- amorphous SiO2 with 4.1 OH/nm², reaction O-H* + Y(MeCp)3 → O-Y(MeCp)2* + MeCpH (Y(MeCp)3 = tris(methylcyclopentadienyl)yttrium), 1.45 nm² supercell: r2SCAN+rVV10 (remark: one patch of a glass that a learned potential made; the slab has a lower form) H-C distance at the transition state (a bond that the reaction forms) 1.40 Å, Y-O distance at the transition state (a bond that the reaction forms) 2.34 Å, O-H distance at the transition state (a bond that the reaction breaks) 1.23 Å, Y-C distance at the transition state (a bond that the reaction breaks, shortest of 5) 2.76 Å, Y-C distance at the transition state (a bond that the reaction breaks, longest of 5) 3.17 Å, lower bound on the transition state's imaginary frequency 1019 cm-1
- amorphous Si3N4, surface groups: 4.3 NH2/nm² + 4.3 NH/nm², reaction N-H* + Ir(MeCp)(chd) → N-Ir(chd)* + MeCpH (Ir(MeCp)(chd) = (1,3-cyclohexadiene)(methylcyclopentadienyl)iridium), 1.16 nm² supercell: r2SCAN+rVV10 (remark: one patch of a glass that a learned potential made; the slab has a lower form) H-C distance at the transition state (a bond that the reaction forms) 1.34 Å, Ir-N distance at the transition state (a bond that the reaction forms) 2.26 Å, N-H distance at the transition state (a bond that the reaction breaks) 1.38 Å, Ir-C distance at the transition state (a bond that the reaction breaks, shortest of 5) 2.38 Å, Ir-C distance at the transition state (a bond that the reaction breaks, longest of 5) 3.65 Å, lower bound on the transition state's imaginary frequency 1108 cm-1
- wurtzite CoO(0001) with 5.7 bridging OH per nm² (a model of native cobalt oxide), reaction O-H* + HfCp(NMe2)3 → O-Hf(NMe2)3* + CpH (HfCp(NMe2)3 = (cyclopentadienyl)tris(dimethylamido)hafnium), 1.40 nm² supercell: r2SCAN+rVV10 H-C distance at the transition state (a bond that the reaction forms) 1.32 Å, Hf-O distance at the transition state (a bond that the reaction forms) 2.03 Å, O-H distance at the transition state (a bond that the reaction breaks) 1.38 Å, lower bound on the transition state's imaginary frequency 1019 cm-1
- pristine Cu(111), reaction C5H7N2* + H2O → IMe + OH* at a full inhibitor layer of 1,3-dimethylimidazol-2-ylidene (bound by IMe → C5H7N2* + ½ H2; 3.4 per nm²), 1.48 nm² supercell: r2SCAN+rVV10 H-C distance at the transition state (a bond that the reaction forms) 1.45 Å, O-H distance at the transition state (a bond that the reaction breaks) 1.18 Å, C-Cu distance at the transition state (a bond that the reaction breaks, shortest of 3) 1.97 Å, C-Cu distance at the transition state (a bond that the reaction breaks, longest of 3) 3.60 Å, lower bound on the transition state's imaginary frequency 1000 cm-1, zero-point correction to the transition-state energy (relative to the separated reactants) -0.01 eV